compound	space group	case	functional	remark	calculated width of the largest electronic gap close to E$_F$ [eV]	calculated gap between the highest occupied and lowest unoccupied levels [eV]
Y$_2$Sc$_2$InN$_5$	R$\bar{3}$m	neutral Sc vacancy defect (v$_{\mathrm{Sc}}$), 30-atom supercell	r2SCAN meta-GGA	doubtful: the moment doesn't fit the electron count, so bands are partly filled on this k-mesh	1.560	0.000
MgZn$_3$S$_3$Se	R3m	In dopant on a Zn site (In$_{\mathrm{Zn}}$) (next to 4 S), 1 in every 12 substituted	MS2	doubtful: the moment doesn't fit the electron count, so bands are partly filled on this k-mesh	1.485	0.000